DFT results

isolated neutral Sc–Fe diatomic system, state: lowest found, energy reference: free atoms
functional: scalar-relativistic ωB97M-V
remark: not checked against measurements
two-body interaction energy at 1.1 Å separation: 30.71 eV
two-body interaction energy at 1.2 Å separation: 16.91 eV
two-body interaction energy at 1.3 Å separation: 8.835 eV
two-body interaction energy at 1.4 Å separation: 4.448 eV
two-body interaction energy at 1.5 Å separation: 2.339 eV
two-body interaction energy at 1.6 Å separation: 0.932 eV

isolated neutral Si–Y diatomic system, state: lowest found, energy reference: free atoms
functional: scalar-relativistic Hartree-Fock
remark: not checked against measurements
two-body interaction energy at 0.2 Å separation: 10189.0 eV
two-body interaction energy at 0.25 Å separation: 6273.7 eV
two-body interaction energy at 0.3 Å separation: 4087.3 eV
two-body interaction energy at 0.35 Å separation: 2811.4 eV
two-body interaction energy at 0.4 Å separation: 2026.4 eV
two-body interaction energy at 0.45 Å separation: 1501.4 eV

isolated neutral P–La diatomic system, state: lowest found, energy reference: free atoms
functional: scalar-relativistic LDA
remark: not checked against measurements
two-body interaction energy at 2 Å separation: -3.606 eV
two-body interaction energy at 2.2 Å separation: -5.021 eV

isolated neutral Zn–Mo diatomic system, state: lowest found, energy reference: free atoms
functional: scalar-relativistic Hartree-Fock
remark: not checked against measurements
two-body interaction energy at 0.7 Å separation: 582.3 eV
two-body interaction energy at 0.8 Å separation: 341.7 eV
two-body interaction energy at 0.9 Å separation: 212.0 eV
two-body interaction energy at 1 Å separation: 136.9 eV
two-body interaction energy at 1.1 Å separation: 90.44 eV
two-body interaction energy at 1.2 Å separation: 60.85 eV

isolated neutral C–Te diatomic system, state: lowest found, energy reference: free atoms
functional: scalar-relativistic MP2
remark: not checked against measurements
two-body interaction energy at 0.15 Å separation: 10233.3 eV
two-body interaction energy at 0.2 Å separation: 5968.5 eV
two-body interaction energy at 0.25 Å separation: 3713.9 eV
two-body interaction energy at 0.3 Å separation: 2441.7 eV
two-body interaction energy at 0.35 Å separation: 1693.6 eV
two-body interaction energy at 0.4 Å separation: 1226.9 eV

isolated neutral N–Ge diatomic system, state: lowest found, energy reference: free atoms
functional: scalar-relativistic ωB97M-V
remark: not checked against measurements
two-body interaction energy at 0.9 Å separation: 54.43 eV
two-body interaction energy at 1 Å separation: 31.12 eV
two-body interaction energy at 1.1 Å separation: 16.31 eV
two-body interaction energy at 1.2 Å separation: 7.173 eV
two-body interaction energy at 1.3 Å separation: 1.752 eV
two-body interaction energy at 1.4 Å separation: -1.284 eV

isolated neutral Ar–Br diatomic system, state: lowest found, energy reference: free atoms
functional: scalar-relativistic r2SCAN
remark: not checked against measurements
two-body interaction energy at 0.5 Å separation: 1214.4 eV
two-body interaction energy at 0.6 Å separation: 681.5 eV
two-body interaction energy at 0.7 Å separation: 420.2 eV
two-body interaction energy at 0.8 Å separation: 275.5 eV
two-body interaction energy at 0.9 Å separation: 185.0 eV
two-body interaction energy at 1 Å separation: 124.4 eV

isolated neutral Be–Ti diatomic system, state: lowest found, energy reference: free atoms
functional: scalar-relativistic CCSD(T)
remark: not checked against measurements
two-body interaction energy at 0.3 Å separation: 877.2 eV
two-body interaction energy at 0.35 Å separation: 603.5 eV
two-body interaction energy at 0.4 Å separation: 430.5 eV
two-body interaction energy at 0.45 Å separation: 317.7 eV
two-body interaction energy at 0.5 Å separation: 241.5 eV
two-body interaction energy at 0.6 Å separation: 147.1 eV

isolated neutral F–K diatomic system, state: lowest found, energy reference: free atoms
functional: scalar-relativistic ωB97M-V
remark: not checked against measurements
two-body interaction energy at 1.5 Å separation: 0.397 eV
two-body interaction energy at 1.6 Å separation: -1.720 eV
two-body interaction energy at 1.8 Å separation: -4.082 eV

an isolated pair of neutral As and Cd atoms, lowest electronic state found, relative to the separate atoms
functional: scalar-relativistic ωB97M-V
remark: not checked against measurements
two-body interaction energy at 0.3 Å separation: 9673.1 eV
two-body interaction energy at 0.35 Å separation: 6496.8 eV
two-body interaction energy at 0.4 Å separation: 4583.7 eV
two-body interaction energy at 0.45 Å separation: 3261.9 eV
two-body interaction energy at 0.5 Å separation: 2321.9 eV
two-body interaction energy at 0.6 Å separation: 1270.3 eV

an isolated pair of neutral Mo and Ir atoms, lowest electronic state found, relative to the separate atoms
functional: scalar-relativistic MP2
remark: not checked against measurements; lacks spin-orbit coupling, which matters here
two-body interaction energy at 1.1 Å separation: 139.0 eV
two-body interaction energy at 1.2 Å separation: 82.23 eV
two-body interaction energy at 1.3 Å separation: 46.91 eV
two-body interaction energy at 1.4 Å separation: 24.98 eV

isolated neutral Zr–Sb diatomic system, state: lowest found, energy reference: free atoms
functional: scalar-relativistic PBE0
remark: not checked against measurements
two-body interaction energy at 0.8 Å separation: 600.0 eV
two-body interaction energy at 0.9 Å separation: 373.6 eV
two-body interaction energy at 1 Å separation: 243.0 eV
two-body interaction energy at 1.1 Å separation: 162.6 eV
two-body interaction energy at 1.2 Å separation: 110.3 eV
two-body interaction energy at 1.3 Å separation: 74.43 eV

isolated neutral Mo–Pd diatomic system, state: lowest found, energy reference: free atoms
functional: scalar-relativistic MP2
remark: not checked against measurements
two-body interaction energy at 0.45 Å separation: 3812.8 eV
two-body interaction energy at 0.5 Å separation: 2786.5 eV
two-body interaction energy at 0.6 Å separation: 1592.4 eV
two-body interaction energy at 0.7 Å separation: 940.0 eV
two-body interaction energy at 0.8 Å separation: 547.5 eV
two-body interaction energy at 0.9 Å separation: 321.7 eV

isolated neutral Br–Mo diatomic system, state: lowest found, energy reference: free atoms
functional: scalar-relativistic LDA
remark: not checked against measurements
two-body interaction energy at 2.2 Å separation: -3.805 eV

isolated neutral H–Si diatomic system, state: lowest found, energy reference: free atoms
functional: scalar-relativistic MP2
remark: not checked against measurements
two-body interaction energy at 0.6 Å separation: 35.00 eV
two-body interaction energy at 0.7 Å separation: 20.79 eV
two-body interaction energy at 0.8 Å separation: 11.60 eV
two-body interaction energy at 0.9 Å separation: 5.712 eV
two-body interaction energy at 1 Å separation: 1.991 eV
two-body interaction energy at 1.1 Å separation: -0.315 eV

an isolated pair of neutral Si and Br atoms, lowest electronic state found, relative to the separate atoms
functional: scalar-relativistic PBE0
remark: not checked against measurements
two-body interaction energy at 1.1 Å separation: 61.86 eV
two-body interaction energy at 1.2 Å separation: 40.58 eV
two-body interaction energy at 1.3 Å separation: 25.59 eV
two-body interaction energy at 1.4 Å separation: 15.22 eV
two-body interaction energy at 1.5 Å separation: 8.185 eV
two-body interaction energy at 1.6 Å separation: 3.500 eV

isolated neutral Mn–Os diatomic system, state: lowest found, energy reference: free atoms
functional: scalar-relativistic MP2
remark: not checked against measurements; lacks spin-orbit coupling, which matters here; far from CCSD(T), as second order isn't enough
two-body interaction energy at 1.3 Å separation: 22.98 eV
two-body interaction energy at 1.4 Å separation: 11.24 eV

an isolated pair of neutral N and Tl atoms, lowest electronic state found, relative to the separate atoms
functional: scalar-relativistic LDA
remark: not checked against measurements; lacks spin-orbit coupling, which matters here
two-body interaction energy at 1.4 Å separation: 5.919 eV
two-body interaction energy at 1.5 Å separation: 2.336 eV
two-body interaction energy at 1.6 Å separation: 0.286 eV
two-body interaction energy at 1.8 Å separation: -1.551 eV
two-body interaction energy at 2 Å separation: -2.278 eV

an isolated pair of neutral Li and Nb atoms, lowest electronic state found, relative to the separate atoms
functional: scalar-relativistic Hartree-Fock
remark: not checked against measurements
two-body interaction energy at 0.1 Å separation: 8470.8 eV
two-body interaction energy at 0.125 Å separation: 5854.2 eV
two-body interaction energy at 0.15 Å separation: 4235.7 eV
two-body interaction energy at 0.2 Å separation: 2464.5 eV
two-body interaction energy at 0.25 Å separation: 1598.5 eV
two-body interaction energy at 0.3 Å separation: 1107.2 eV

isolated neutral Mg–La diatomic system, state: lowest found, energy reference: free atoms
functional: scalar-relativistic LDA
remark: not checked against measurements
two-body interaction energy at 2 Å separation: 3.752 eV
two-body interaction energy at 2.2 Å separation: 1.555 eV
two-body interaction energy at 2.4 Å separation: 0.326 eV
two-body interaction energy at 2.6 Å separation: -0.312 eV
two-body interaction energy at 2.8 Å separation: -0.601 eV

isolated neutral Ca–Ti diatomic system, state: lowest found, energy reference: free atoms
functional: scalar-relativistic ωB97M-V
remark: not checked against measurements
two-body interaction energy at 0.2 Å separation: 8468.0 eV
two-body interaction energy at 0.25 Å separation: 5367.0 eV
two-body interaction energy at 0.3 Å separation: 3526.2 eV
two-body interaction energy at 0.35 Å separation: 2406.6 eV
two-body interaction energy at 0.4 Å separation: 1686.0 eV
two-body interaction energy at 0.45 Å separation: 1216.3 eV

isolated neutral Ar–Pt diatomic system, state: lowest found, energy reference: free atoms
functional: scalar-relativistic CCSD(T)
remark: not checked against measurements; lacks spin-orbit coupling, which matters here
two-body interaction energy at 2.8 Å separation: 0.045 eV

an isolated pair of neutral He and Bi atoms, lowest electronic state found, relative to the separate atoms
functional: scalar-relativistic CCSD(T)
remark: not checked against measurements; lacks spin-orbit coupling, which matters here
two-body interaction energy at 2 Å separation: 1.586 eV
two-body interaction energy at 2.2 Å separation: 0.906 eV
two-body interaction energy at 2.4 Å separation: 0.514 eV
two-body interaction energy at 2.6 Å separation: 0.289 eV
two-body interaction energy at 2.8 Å separation: 0.160 eV
two-body interaction energy at 3 Å separation: 0.087 eV

isolated neutral As–Se diatomic system, state: lowest found, energy reference: free atoms
functional: scalar-relativistic PBE0
remark: not checked against measurements
two-body interaction energy at 0.25 Å separation: 11336.1 eV
two-body interaction energy at 0.3 Å separation: 7345.5 eV
two-body interaction energy at 0.35 Å separation: 4886.1 eV
two-body interaction energy at 0.4 Å separation: 3412.5 eV
two-body interaction energy at 0.45 Å separation: 2440.8 eV
two-body interaction energy at 0.5 Å separation: 1775.9 eV